Q: What does r2SCAN+rVV10 give for the band of the C-H stretch of CH3 bonded to N (mixed with the symmetric C-H stretch of CH3 bonded to N; the lower in wavenumber of 2 such; one mode per cell) at the reacting site after the step Hf-O-H* + Zr(NMe2)4 → Hf-O-Zr(NMe2)3* + HNMe2 (earlier: HfCl4 binds at O-H and loses Cl as HCl, then H2O replaces the grafted group's Cl with OH, releasing HCl (three times)) on hydroxylated α-cristobalite SiO2(101) (single silanols, 4.9 OH/nm²) (simulation cell of 1.6 nm²) (remark: not checked against measurements; the product may have lower forms)?
A: The infrared intensity I⊥ (per cell, field perpendicular to the surface plane) is 25 km/mol.

Task: estimate the rev-vdW-DF2 result for the band of the antisymmetric C-H stretch of CH3 bonded to Si (6 modes per cell) at the reacting site before the step O-SiMe3* + Al2Me6 → O-Al2Me5* + SiMe4 (earlier: SiMe3(NMe2) binds at O-H and loses NMe2 as HNMe2) on OH-terminated α-Al2O3(0001) with 15.3 bridging OH nm⁻² (simulation cell of 1.4 nm²) (remark: not checked against measurements).
Answer: infrared intensity I⊥ (per cell, field perpendicular to the surface plane) 30 km/mol

Q: What does r2SCAN+rVV10 give for the band of the skeletal bend at C bonded to two C and O (mixed with the skeletal bend at CH bonded to two C and Ru; rock of CH3 bonded to C; the highest in wavenumber of 4 such; one mode per cell) at the reacting site after the step Cu(acac)2 → Cu(acac)* + acac* on Ru(0001) with no preadsorbed species (simulation cell of 1.0 nm²) (remark: not checked against measurements; the product may have lower forms)?
A: The infrared intensity I⊥ (per cell, field perpendicular to the surface plane) is 16 km/mol.

Task: estimate the PBEsol result for the band of the O-H stretch of hydrogen-bonded OH bonded to two Hf (the higher in wavenumber of 2 such; one mode per cell) at the reacting site after the step O-H* + MoO2Cl2 → O-MoO2Cl* + HCl on hydroxylated m-HfO2(001) surface at a bridging OH coverage of 7.6 nm⁻² (simulation cell of 1.1 nm²) (remark: not checked against measurements; the product may have lower forms).
Answer: infrared intensity I⊥ (per cell, field perpendicular to the surface plane) 1.6 km/mol

Q: What does PBEsol give for the band of the torsion of OH bonded to Ga (one mode per cell) at the reacting site before the step O-H* + WF6 → O-WF5* + HF on amorphous InGaZnO4 with 6.9 OH per nm² (1.2 nm² cell) (remark: not checked against measurements; one small patch, and a learned potential made the glass; rough, from few k-points)?
A: The infrared band strength per cell, summed over the two in-plane axes is 130 km/mol.

Q: What does r2SCAN+rVV10 give for the band of the bend of CH bonded to two C and Hf (the 5th highest in wavenumber of 6 such; 6 modes per cell) at the reacting site after the step Si-H* + Hf(MeCp)2Me(OMe) → Si-Hf(MeCp)2(OMe)* + CH4 on Si(100)-(2×1):H with one H bonded to each Si of every dimer (simulation cell of 1.2 nm²) (remark: not checked against measurements; the product may have lower forms)?
A: The infrared intensity I⊥ (per cell, field perpendicular to the surface plane) is 6.4 km/mol.

Task: estimate the PBEsol result for the band of the symmetric N-H stretch of hydrogen-bonded NH2 bonded to Al (2 modes per cell) at the reacting site after the step N-H* + N-Hf(NH2)3* → (N)2Hf(NH2)2* + NH3 (earlier: HfCl4 binds at N-H and loses Cl as HCl, then NH3 replaces the grafted group's Cl with NH2, releasing HCl (three times)) on AlN(10-10) surface with each top-layer Al capped by one NH2 and each top-layer N by one H (simulation cell of 0.9 nm²) (remark: not checked against measurements; the product may have lower forms; rough, from few k-points).
Answer: infrared band strength per cell, summed over the two in-plane axes 1100 km/mol

Q: What does PBEsol give for the band of the antisymmetric deformation of CH3 bonded to N (the lower in wavenumber of 2 such; one mode per cell) at the reacting site after the step SiMe3(NMe2) → SiMe3* + NMe2* on Cu(111) with no preadsorbed species (simulation cell of 0.9 nm²) (remark: not checked against measurements; the product may have lower forms)?
A: The infrared intensity I⊥ (per cell, field perpendicular to the surface plane) is 0.0 km/mol.

Task: estimate the r2SCAN+rVV10 result for the band of the bend of NH bonded to two Si (mixed with the wag of NH2 bonded to Si; the lower in wavenumber of 2 such; one mode per cell) at the reacting site after the step N-H* + MoCl5 → N-MoCl4* + HCl on β-phase Si3N4 (0001) surface with areal densities of 6.0 NH2/nm² and 6.0 NH/nm² (simulation cell of 1.5 nm²) (remark: not checked against measurements; other bonds also changed, which the equation doesn't show; the product may have lower forms; less sure, as it couples to atoms that were held).
Answer: infrared intensity I⊥ (per cell, field perpendicular to the surface plane) 1.9 km/mol

Q: What does r2SCAN+rVV10 give for the band of the rock of CH3 bonded to N (the 2nd highest in wavenumber of 3 such; one mode per cell) at the reacting site after the step SiMe3(NMe2) → SiMe3* + NMe2* on bare W(110) (1.1 nm² cell) (remark: not checked against measurements; the product may have lower forms)?
A: The infrared intensity I⊥ (per cell, field perpendicular to the surface plane) is 0.0 km/mol.

Q: What does PBEsol give for the band of the symmetric La-F stretch of F bonded to two La (mixed with the antisymmetric La-F stretch of F bonded to four La; antisymmetric La-F stretch of F bonded to three La; one mode per cell) on fluorinated hexagonal La2O3(0001), with 15.0 F per nm² (simulation cell of 1.2 nm²) (remark: not checked against measurements; one of several forms of this termination; less sure, as it couples to atoms that were held)?
A: The infrared intensity I⊥ (per cell, field perpendicular to the surface plane) is 2.9 km/mol.

Q: What does rev-vdW-DF2 give for the band of the symmetric Mo-C stretch of CH3 bonded to three Mo (one mode per cell) at the reacting site after the step InMe3 → InMe2* + Me* on Mo(110) with no preadsorbed species (simulation cell of 1.1 nm²) (remark: not checked against measurements; the product may have lower forms)?
A: The infrared intensity I⊥ (per cell, field perpendicular to the surface plane) is 0.0 km/mol.

Q: What does r2SCAN+rVV10 give for the band of the antisymmetric C-H stretch of CH3 bonded to N (2 modes per cell) at the reacting site after the step SiMe3(NMe2) → SiMe3* + NMe2* on bare buckled-dimer Ge(100)-p(2×2) surface (simulation cell of 1.3 nm²) (remark: not checked against measurements; the product may have lower forms)?
A: The infrared intensity I⊥ (per cell, field perpendicular to the surface plane) is 8.3 km/mol.

Q: What does rev-vdW-DF2 give for the band of the Si-H stretch of SiH bonded to three C (4 modes per cell) at the reacting site after the step Si-H* + Hf(NMe2)4 → Si-Hf(NMe2)3* + HNMe2 on 4H-SiC(0001), with one H on each top Si atom (1.0 nm² cell) (remark: not checked against measurements; the product may have lower forms)?
A: The infrared intensity I⊥ (per cell, field perpendicular to the surface plane) is 77 km/mol.

Q: What does r2SCAN+rVV10 give for the band of the Hf-O stretch of O bonded to Hf and Si (mixed with the motion of the slab's own bonds; one mode per cell) at the reacting site after the step O-H* + Hf(NMe2)4 → O-Hf(NMe2)3* + HNMe2 on Si0.5Ge0.5(100) bearing OH at the Si end and H at the Ge end of each dimer, zigzagging along the dimer row (simulation cell of 1.2 nm²) (remark: not checked against measurements; one random arrangement of the alloy; the product may have lower forms)?
A: The infrared intensity I⊥ (per cell, field perpendicular to the surface plane) is 9.8 km/mol.